First-principles data

Within HISS, Ga on Si's site near the interface of SiO2 on the polar faces of Al0.25Ga0.75N (1.2 Å into the amorphous SiO2 from interface 2, the N face, (000-1), of Al0.25Ga0.75N against SiO2, at a site bonded to 1 N + 3 O) (remark: one site in one model; includes a wider rearrangement of the stack; involves a charge at which the stack's own anions bond to each other; the same calculation in HSE06 missed its lab check) is found to have a +1/-1 trap level above the Al0.25Ga0.75N valence band edge of 1.81 eV.